| Crystal | Space group | Case | Theory | Remark | Result |
|---|---|---|---|---|---|
| Pt3Si | C2/m | (20-1) surface | r²SCAN | - | E_surf 1.60 J m-2 |
| Ba2LuHfHO5 | P4/mmm | - | r²SCAN | - | atomic volume 15.1 Å³ per atom |
| Li4Ba6Mg2NF17 | P4/mmm | - | HSE06 | - | calculated energy gap 1.94 eV |
| Ta4Pt2C3 | P-3m1 | rich: C | r²SCAN | - | surface energy γ of the lowest-energy face in its most stable termination at the carbon-rich limit 1.29 J m-2; C-rich-limit work function ϕ of the energetically favoured termination of the easiest-to-form face 4.39 eV |
| RbScF4 | Ima2 | - | HSE06 | - | calculated energy gap 8.88 eV |
| Nb2WB2 | P4/mbm | - | GGA-PBEsol | - | incompressibility 291 GPa |
| Cu2PtAl (112) surface | I-4m2 | - | r2SCAN+rVV10 | - | E_surf 1.78 J m-2 |
| Ni4FeO5 | I4/m | - | r²SCAN | - | volumetric mass density 6.69 g/cm^3; decomposition energy (negative if stable) 85 meV atom⁻¹; energy of cohesion 4.92 eV atom⁻¹ |
| LaY6MoSi8O28 | P1 | - | r²SCAN | the magnetic order is undecided | net magnetic moment μ 0.07 Bohr magnetons per atom |
| K3NaFeWO8 | P3m1 | - | r2SCAN+U | - | E_form -1.83 eV atom⁻¹ |
| quartz-type AlAsO4 | - | - | G0W0 with spin-orbit coupling | - | calculated energy gap 8.00 eV |
| Ca2PaN3 | C2/c | - | HSE06 | - | calculated energy gap 2.89 eV |
| FeCoSi2 | P21 | (101) surface | r²SCAN | - | E_surf 2.22 J m-2 |
| Ba8Mo8O31(O2) | P1 | - | r²SCAN | - | atomic volume 16.5 Å³ per atom |
| Zr2GaN | P63/mmc | neutral gallium vacancy (V_Ga), in the gallium-rich limit | r²SCAN | - | E_form 2.82 eV |
| SrHf2N3 | P-3m1 | - | r2SCAN+rVV10 | - | volumetric mass density 10.23 g/cm^3; decomposition energy (negative if stable) -15 meV atom⁻¹; energy of cohesion 6.76 eV atom⁻¹; density of states at the Fermi level 0.20 per eV per atom |
| Pd15CuBeBi7 | P1 | - | r²SCAN | - | incompressibility 111 GPa |
| Ir2PbSn3Ge2 | P21/c | - | r²SCAN | - | atomic volume 21.6 Å³ per atom |
| I-Cu2WS4 | I-42m | - | r²SCAN | - | volumetric mass density 4.68 g/cm^3; decomposition energy (negative if stable) 7 meV atom⁻¹; energy of cohesion 4.49 eV atom⁻¹ |
| EuBO3 | R-3c | - | r²SCAN | - | incompressibility 124 GPa |
| EuBr2 | Pa-3 | - | r2SCAN+rVV10 | the magnetic order is undecided | net magnetic moment μ 2.33 Bohr magnetons per atom |
| NaHg2InS4 | I-42m | - | G0W0 from r2SCAN (with r2SCAN's spin-orbit coupling added) | - | calculated minimum direct band gap (G0W0+SOC) 1.76 eV; calculated difference between the direct and fundamental band gaps (G0W0+SOC) 0.00 eV |
| IrSbTe (210) surface | P213 | - | r2SCAN+rVV10 | may be polar | E_surf 1.60 J m-2 |
| MoOsB2 | Imm2 | - | GGA-PBEsol | - | E_form -0.25 eV atom⁻¹ |